First-principles data

With optB88-vdW, we obtain for tetragonal BiFeO₃ (-1.5% uniaxial strain parallel to [100]) a net magnetic moment μ of 0.0 Bohr magnetons per atom. Measurements on BiFeO3 (perovskite) find a saturation moment per atom of 0.01 μB (in a saturating field, 5 K, weak ferromagnetism of canted antiferromagnet, epitaxial film, SQUID magnetometry).
Calculations on Hf3TiFe8 in R3m (+1.5% biaxial strain in the (10-10) plane) with DFT (PBEsol) (remark: doubtful) yield a net magnetic moment μ of 1.0 Bohr magnetons per atom.
With PBEsol+SOC, we obtain for Ti₃Cu₄ in I4/mmm ((001) in-plane biaxial strain of -2.4%) a net magnetic moment μ of 0.1 Bohr magnetons per atom.
With DFT (PBEsol), we obtain for Ca₂CoNi₃ in C2/m (+3.6% uniaxial strain parallel to [010]) a net magnetic moment μ of 0.0 Bohr magnetons per atom.
Calculations on PbOsF₆ in R-3m with HSE06 hybrid DFT yield a net magnetic moment μ of 0.2 Bohr magnetons per atom.
With r2SCAN meta-GGA, we obtain for CoPt₇ in I4/mmm (+1.6% equibiaxial strain in (001), other strain components zero) a net magnetic moment μ of 0.5 Bohr magnetons per atom.
Calculations on CrFI₂ in Immm with DFT-LDA yield a net magnetic moment μ of 0.8 Bohr magnetons per atom.
Calculations on Re3Se2Te4 in P-6m2 with optB86b-vdW yield a net magnetic moment μ of 0.2 Bohr magnetons per atom.